Computed values

triclinic In5AlSb6 (P1), Si_{In} center (site 1 of 5), 1 out of 10 by GGA-PBE → lattice constant a 4.637 Å, lattice constant b 8.010 Å, lattice constant c 12.20 Å, mean distance from the doped site to its 4 nearest neighbours 2.697 Å, change in volume per atom -1.228 %
rock-salt NiO(001) surface, 6.1 Å slab by GGA-PBEsol (remark: doubtful) → mean distance to the nearest neighbour 2.000 Å, distance between the film's outermost nuclei 4.159 Å, shortest distance between two atoms 1.948 Å
tetragonal CuAlTe2(110) surface (I-42d), 10.8 Å slab by HSE06 hybrid DFT → electron affinity 4.0 eV
orthorhombic Au2AgSn (Cmcm) by GGA-PBEsol → volume 19 Å³/atom
monoclinic MgZn3O4 (Cm), Mn_{Zn} center (site 3 of 3), 1 out of 18 by GGA-PBEsol → lattice constant a 11.80 Å, lattice constant b 3.254 Å, lattice constant c 5.607 Å, mean distance from the doped site to its 4 nearest neighbours 2.018 Å, change in volume per atom 0.381 %
monoclinic SnSi3CGe3(010) surface (Cm), 11.4 Å slab by vdW-DF → work function 4.2 eV
rhombohedral B2NP (R3m) by PET-OMat-S (machine-learned potential) → elastic constant C44 184.2 GPa, Poisson's ratio (Hill average) 0.165, Vickers hardness (empirical estimate) 28.16 GPa, longitudinal speed of sound in a polycrystal 12.16 km/s, transverse speed of sound in a polycrystal 7.705 km/s, elastic Debye temperature 1222 K
cubic La2MnGa6 (Fm-3m) by GGA-PBEsol → volume 19 Å³/atom
hexagonal MoTe2, sheet, 1L by DFT-LDA → cleavage energy 0.3 J/m2
V2MnCo (P4/mmm) by GGA-PBEsol → longitudinal speed of sound in a polycrystal 6.803 km/s, transverse speed of sound in a polycrystal 3.447 km/s, elastic Debye temperature 508.0 K
PdNiSi (P31m), neutral Si vacancy (next to 6 Ni and 3 Pd), 27-atom cell, from the pure elements by AM05 (remark: doubtful: it includes the strain energy of another functional's geometry) → formation energy 4.1 eV
Hf3ZrO8 (P-4m2), neutral O vacancy (site 2 of 4), 48-atom cell, from the pure elements by GGA-PBEsol (remark: doubtful: it includes the strain energy of another functional's geometry) → formation energy 6.3 eV
orthorhombic Ti4Si3Ge (Fmmm), V_{Ge}^{0} center, periodic cell with 32 atoms by r2SCAN meta-GGA → mean outward shift of the defect site's first shell of neighbours -0.049 Å, largest shift of a host atom 0.087 Å
CsCl-type CsBr(110) surface, 9.0 Å slab by SevenNet-0 (machine-learned potential) → surface energy 0.1 J/m2
monoclinic TiAl(001) surface (C2/m), 13.0 Å slab by GGA-PBEsol → work function 3.8 eV
cubic KAgGeF6 (F-43m), V_{Ge}^{0} center, 36-atom supercell, referenced to the pure elements by MS2 (remark: doubtful: it includes the strain energy of another functional's geometry) → formation energy 8.9 eV
ilmenite NaNbO3 by HSE06@PBE → computed band gap 6.1 eV; vs expt.: NaNbO3 (Pbcm): band gap = 3.4 eV (approximate typical value)
YSc2AlO6 (R3) by r²SCAN+rVV10 → formation energy -3.7 eV/atom
K2S (Fm-3m), (111) surface, 4.3 Å film by r2SCAN meta-GGA → electron affinity 0.9 eV
GaAlTe2, sheet by HSE06@PBE → computed band gap 2.4 eV
monoclinic HfSnO4 (P2/c) by MACE-MPA-0+D3(BJ) (machine-learned potential) → formation energy -2.8 eV/atom
tetradymite-type Sb2SeTe2, Bi_{Te} center, 1 out of 14 by DFT-LDA (remark: doubtful: it includes the strain energy of another functional's geometry) → substitution energy 0.7 eV
orthorhombic Sc3AlInN5 (Imm2) by MACE-MPA-0 (machine-learned potential) → volume 11 Å³/atom
monoclinic Ta3NbC4(010) surface (C2/m), 7.9 Å slab by r2SCAN meta-GGA → surface energy 3.4 J/m2
diamond cubic Si (Fd-3m), As substituting for Si, 1 in 54 by GGA-PBE → lattice constant a 5.477 Å, mean distance from the doped site to its 4 nearest neighbours 2.453 Å, change in volume per atom 0.029 %
GeSb2Te4 (R-3m), (10-11) surface, 7.6 Å film by DFT-LDA → surface energy 0.4 J/m2
C15 CaIr2, Ir_{Ca}^{0} center, supercell size: 24 atoms, chemical potential limit: Ca-rich by PET-OMAD-S (machine-learned potential) → formation energy 3.9 eV
tetragonal NiCuAl(100) surface (I4mm), 7.3 Å slab by GGA-PBEsol (remark: doubtful) → density of states within about 0.2 eV of the Fermi level 0.593 states/eV per atom
trigonal Mg3Cd3Te5S (P31m) by DFT-LDA → mean electron effective mass 0.11 m_e
rhombohedral TiCrC2(11-20) surface (R-3m), 8.8 Å slab by GGA-PBEsol (remark: doubtful) → surface energy 3.1 J/m2
orthorhombic PtRu2GaAl2(100) surface (Cmmm), 8.5 Å slab by DFT-LDA (remark: doubtful: it includes the strain energy of another functional's geometry) → surface energy 2.5 J/m2
MgCdZr2Ni4In2 (Amm2) by r2SCAN meta-GGA → density of states within about 0.4 eV of the Fermi level 0.564 states/eV per atom